DFT results

WSeS (tungsten sulfoselenide) (Cm, monoclinic), (001)-plane biaxial strain: +1% | PBE+D3(BJ) | energy relative to the unstrained cell: 2.883 meV/atom | mean in-plane stress, positive in tension: 2.525 GPa
Hf3NbN4 (C2/m), -1.2% biaxial strain in the (010) plane | PET-OMat-S (machine-learned potential) | energy relative to the unstrained cell: 4.973 meV/atom | mean in-plane stress, positive in tension: -5.870 GPa